Calculated properties

crystal	symmetry	theory	result
AgCu2Pt9	No. 123	r²SCAN	interband ε2 (3 eV) 9.7; interband ε2 (5 eV) 4.4
CaNi2P2	I4/mmm	r²SCAN	interband ε2 (0.5 eV) 37; interband ε2 (0.75 eV) 24; interband ε2 (1 eV) 15; interband ε2 (1.25 eV) 11; interband ε2 (1.5 eV) 11; interband ε2 (2 eV) 10
Ca3Rh2Zn9	Immm	r²SCAN	interband ε2 (0.5 eV) 112; interband ε2 (0.75 eV) 66; interband ε2 (1 eV) 44; interband ε2 (1.25 eV) 26; interband ε2 (1.5 eV) 20; interband ε2 (2 eV) 15
Sn4Ag3PdBa2	No. 115	r²SCAN	interband ε2 (0.5 eV) 51; interband ε2 (0.75 eV) 33; interband ε2 (1 eV) 34; interband ε2 (1.25 eV) 18; interband ε2 (1.5 eV) 16; interband ε2 (2 eV) 8.0
NiCo2La4	No. 122	r²SCAN	interband ε2 (3 eV) 15; interband ε2 (5 eV) 5.3
Cu9Mn3Dy2P7	No. 174	r²SCAN	interband ε2 (3 eV) 15; interband ε2 (5 eV) 8.4
ZnAu2La2	No. 12	r²SCAN	interband ε2 (3 eV) 6.3; interband ε2 (5 eV) 7.7
Gd3Cu4Sn4	Immm	r²SCAN	interband ε2 (3 eV) 16; interband ε2 (5 eV) 9.0